Computed values

With HSE06, we obtain for the (21-34) surface of ordered In1.5Al0.5O3 (R-3, rhombohedral) (In2O3-terminated, with In2Al2O6 beneath, from the bulk band edges) an E_vac − E_VBM of 7.01 eV.
Calculations on the (110) surface of Gd2Ru2O7 (Fd-3m) (ending in half a plane of GdRu over 2 O, from the bulk band edges) with r2SCAN yield an E_vac − E_VBM of 4.26 eV.
Calculations on the (1 0 2) surface of ordered AlAs0.5P0.5 (I-42d, tetragonal) (Al2AsP-terminated, with Al2AsP beneath, from the bulk band edges) with r2SCAN yield an E_vac − E_VBM of 5.77 eV.
Calculations on the (0 0 1) surface of Sn2ZnBeAs4 (I-4, tetragonal) (terminated by a half-occupied layer of As, with BeSn beneath, from the bulk band edges) with HSE06 yield an E_vac − E_VBM of 5.32 eV.